Simulation summary

With PET-OMat-S (machine-learned potential), we obtain for the (11$\bar{2}$0) surface plane of AlAs$_3$Ga$_2$ (P3m1) (10.2-Å-thick slab) a specific surface energy of 0.61 J m⁻².